Simulation summary

compound	symmetry	case	functional	remark	average carrier speed at the Fermi level [×10⁵ m/s]
monoclinic tantalum trisulfide	C2/m, #12	crystal structure from r²SCAN, cell edges b, c, a in order of increasing length	LAK	without dispersion, so weakly bound layers or chains may lie too far apart	5.69